Calculated properties

Compound & Case & Method & r(Ru···C) of the scissile bond in the transition structure [Å] & Absolute value of the transition-state imaginary frequency, frozen slab [1/cm] & q_Bader(ads) at the TS [e] & ΔZPE‡ (forward) [eV] \\
\hline
reaction Ru(hfac)2(CO)2* → Ru(hfac)2(CO)* + CO* on Ru(0001) precovered with 5.0 O per nm² & 1.59 nm² cell, hfac: hexafluoroacetylacetonate & rev-vdW-DF2 & 2.53 & 103 & -1.29 & -0.01 \\
reaction Ru(chd)(CO)3* → Ru(CO)3* + chd* on Al-terminated RuAl(100) precovered with 4.3 C2H5 per nm² & 1.61 nm² cell, chd: 1,3-cyclohexadiene & rev-vdW-DF2 & 2.84 & 118 & -1.65 & -0.08 \\